cubic Pd3Ga (space group Pm-3m) | r2SCAN meta-GGA | mass density: 11.02 g/cm3 | cohesive energy of the solid: 4.23 eV/atom | electronic DOS g(E_F): 0.827 per eV per atom
orthorhombic Be8Si3 (space group Ibam) | r2SCAN meta-GGA | current spin polarization (I_maj − I_min)/(I_maj + I_min): 0.00 % | ħω_p (minimum over directions): 5.03 eV | largest principal plasma frequency: 7.69 eV | ρλ product: 10.3 10⁻¹⁶ Ω m² | minimum ρλ over the transport axes: 7.0 10⁻¹⁶ Ω m² | worst-axis ρλ product: 13.7 10⁻¹⁶ Ω m²
Mg2Ti2KrF14 (space group P-1) | r2SCAN meta-GGA | net spin moment: 0.00 μB/atom
orthorhombic Pd5Si3 (space group Amm2) | r2SCAN meta-GGA | B_0: 158 GPa
tetragonal ordered Mg0.5Zn0.5O (space group P-4m2) | r2SCAN meta-GGA | mass density: 4.28 g/cm3 | energy above the lowest-energy combination of other phases: 69 meV per atom | cohesive energy of the solid: 4.45 eV/atom
tetragonal TlAlGe2O6(100) (space group I4_1/a) | r2SCAN meta-GGA | specific surface energy: 0.97 J m-2
tetragonal CdSb2 (space group P4_12_12) | r2SCANh | computed electronic band gap: 1.27 eV
W4Al3B4 (space group P42/nmc) | r2SCAN+rVV10 | net spin moment: 0.00 μB/atom